tetragonal NbMoAl₆ [P4/mmm, No. 123], Si_Al defect (next to 8 Al and 4 Mo), 1 in every 24 substituted by SevenNet-l3i5 (machine-learned potential) -> substitution energy 0.00 eV
skutterudite iron triantimonide, Bi_Sb defect, 1 in every 24 substituted by PET-OMat-S (machine-learned potential) -> substitution energy 0.41 eV
zinc-blende ZnS [F4̄3m, No. 216], Cu_Zn defect, 1 in every 16 substituted by PBEsol -> substitution energy 1.67 eV
tetragonal zinc aluminum selenide [I4̄, No. 82], Cd_Al defect (site 1 of 2), 1 in every 10 substituted by SevenNet-l3i5 (machine-learned potential) -> substitution energy 1.45 eV
trigonal GeSiCSn [P3m1, No. 156], Sb_Sn defect, 1 in every 9 substituted by PET-OMat-S (machine-learned potential) -> substitution energy 1.05 eV
orthorhombic B₅P₃As₂ [Imm2, No. 44], Ge_P defect (site 2 of 2), 1 in every 9 substituted by LDA (remark: doubtful: it includes the strain energy of another functional's geometry) -> substitution energy 1.92 eV
chromium trichloride, Ti_Cr defect in a sheet, 1 in every 8 substituted by revPBE (remark: doubtful: it includes the strain energy of another functional's geometry) -> substitution energy -1.85 eV
B20 cobalt monogermanide, Pd_Co defect, 1 in every 16 substituted by SevenNet-0 (machine-learned potential) -> substitution energy 0.00 eV
Al4Te2SeS [P3m1], Sn substituting for Al (site 2 of 4), 1 in 16 by PBEsol (remark: doubtful: it includes the strain energy of another functional's geometry) -> substitution energy 1.24 eV
orthorhombic ordered Ga₀.₅Al₀.₅N [Pmc2₁, No. 26], Ge_Ga defect, 1 in every 8 substituted by PBEsol (remark: doubtful: it includes the strain energy of another functional's geometry) -> substitution energy 2.41 eV
hexagonal TaWSe₄ [P6̄m2, No. 187], Sb_Se defect (next to 3 W), 1 in every 16 substituted by PBEsol (remark: doubtful: it includes the strain energy of another functional's geometry) -> substitution energy 2.16 eV
trigonal Al₃BAs₄ [P3m1, No. 156], C_As defect (site 4 of 4), 1 in every 16 substituted by PBE+D3 (remark: doubtful: it includes the strain energy of another functional's geometry) -> substitution energy 0.97 eV
tetragonal RuCo₅Al₆ [P4/mmm, No. 123], Ir_Co defect (site 1 of 3), 1 in every 10 substituted by LDA (remark: doubtful: it includes the strain energy of another functional's geometry) -> substitution energy -0.64 eV
CrB-type CaSi [Cmcm], Y substituting for Ca, 1 in 16 by PBEsol -> substitution energy -0.46 eV
orthorhombic TiCuAl₄ [Cmmm, No. 65], Fe_Cu defect, 1 in every 4 substituted by PET-OMat-S (machine-learned potential) -> substitution energy -0.80 eV
orthorhombic HfZrC [Pmn2₁, No. 31], Ti_Hf defect, 1 in every 8 substituted by PBE (remark: doubtful: it includes the strain energy of another functional's geometry) -> substitution energy 0.17 eV
GeSSe [P3m1], Sb substituting for Ge, 1 in 9 by PBE+D3(BJ) -> substitution energy 0.11 eV
rhombohedral PtNiCuAl₃ [R3m, No. 160], Sn_Al defect (next to 3 Al, 3 Cu, 3 Ni and 1 Pt), 1 in every 12 substituted by r2SCAN+SOC (remark: doubtful: it includes the strain energy of another functional's geometry) -> substitution energy 0.38 eV
β-silicon nitride [P6₃/m, No. 176], Ge_Si defect, 1 in every 12 substituted by PBE -> substitution energy 2.56 eV
trigonal TiSiC₂ [P3m1, No. 156], Al_Ti defect, 1 in every 9 substituted by PBEsol -> substitution energy 1.49 eV
metacinnabar (mercuric sulfide), Li_Hg defect, 1 in every 16 substituted by LDA -> substitution energy -1.17 eV
InN [F-43m], Ge substituting for In, 1 in 16 by MACE-MPA-0 (machine-learned potential) -> substitution energy -0.32 eV
tetragonal Sr₂TiSnO₆ [I4/m, No. 87], Ca_Sr defect, 1 in every 8 substituted by SevenNet-0 (machine-learned potential) -> substitution energy 0.21 eV
monoclinic ordered Ge₀.₇Si₀.₃ [Cm, No. 8], Ga_Si defect (site 2 of 3), 1 in every 9 substituted by PBEsol (remark: doubtful: it includes the strain energy of another functional's geometry) -> substitution energy 0.12 eV